First-principles data

r2SCAN+rVV10 run on (010) surface of NiSi (indexed in Pnma with b as the shortest axis), initially clean, following adsorption of 0.9 nitrogen atoms per nm², removal of one surface atom as Ni(g), 1.13 nm² cell (remark: not checked against measurements; a rebuilt layer, which a real surface needn't reach; an upper bound; the starting surface has a lower form) finished: removal energy at the easiest site found, with any ligands taken from the surface = 6.21 eV
RPBE//r2SCAN+rVV10 run on initially bare 4H-SiC(11-20) slab + 18.6 F nm⁻², removal of one surface atom as SiF4(g), 1.07 nm² cell (remark: not checked against measurements; a rebuilt layer, which a real surface needn't reach; an upper bound) finished: removal energy at the easiest site found, with any ligands taken from the surface = 0.07 eV
rev-vdW-DF2//r2SCAN+rVV10 run on I/ZrN(100) with 2.4 I atoms nm⁻² adsorbed on the originally clean surface, removal of one surface atom as Zr(g), 0.84 nm² cell (remark: not checked against measurements; an upper bound) finished: removal energy at the easiest site found, with any ligands taken from the surface = 9.66 eV
rev-vdW-DF2//r2SCAN+rVV10 run on I/TiN(100) with 5.6 I atoms nm⁻² adsorbed on the originally clean surface, removal of one surface atom as TiI(g), 0.71 nm² cell (remark: not checked against measurements; an upper bound) finished: removal energy at the easiest site found, with any ligands taken from the surface = 8.26 eV
r2SCAN+rVV10 run on rearranged, otherwise bare β-Si3N4(0001) slab with H adatoms at an areal density of 18.7 nm⁻², removal of one surface atom as NH3(g), 1.50 nm² cell (remark: not checked against measurements; a rebuilt layer, which a real surface needn't reach; an upper bound) finished: removal energy at the easiest site found, with any ligands taken from the surface = 1.78 eV
RPBE//r2SCAN+rVV10 run on CoSi2(111) (Si/Co/Si trilayer termination) + 16.4 Cl/nm² (adsorbed on the bare surface), removal of one surface atom as Co(g), 1.10 nm² cell (remark: not checked against measurements; a rebuilt layer, which a real surface needn't reach; an upper bound; r2SCAN+rVV10's magnetism here may be an artefact) finished: removal energy at the easiest site found, with any ligands taken from the surface = 5.11 eV
r2SCAN+rVV10 run on AlN(0001) with 8.0 × 10¹⁴ HCl/cm² adsorbed on an initial termination of 75% Al–OH and 25% Al–H2O, removal of one surface atom as AlCl3(g), 1.00 nm² cell (remark: not checked against measurements; a rebuilt layer, which a real surface needn't reach; an upper bound; the polar slab has an unscreened field; the starting surface has a lower form) finished: removal energy at the easiest site found, with any ligands taken from the surface = 3.36 eV
HSE06//r2SCAN+rVV10 run on Cl/GaN(10-10) with 8.1 Cl atoms nm⁻² adsorbed on the originally clean surface, removal of one surface atom as GaCl3(g), 0.99 nm² cell (remark: not checked against measurements; a rebuilt layer, which a real surface needn't reach; an upper bound) finished: removal energy at the easiest site found, with any ligands taken from the surface = 2.14 eV